Computed values

Crystal	Space group	Method	Remark	Result
Cd3HgSn4Se4	P3m1	HSE	doubtful: this method may have relaxed the cell to another structure than the given one	volume 29.4 Å^3/atom
In3GaS6	R3	r²SCAN	-	volume 21.2 Å^3/atom
Ru4PtAl5	P4/mmm	WC	-	N(E) within ~0.2 eV of EF 0.621 states/eV per atom
Er3InN	Pm-3m	MACE-MPA-0 (machine-learned potential)	-	formation enthalpy -1.04 eV atom⁻¹